{"compound": "AgInSnS4 (103) surface", "space_group": "Imma, no. 74", "method": "r²SCAN+rVV10", "remark": "may be polar", "γ_surf [J m⁻²]": 0.75}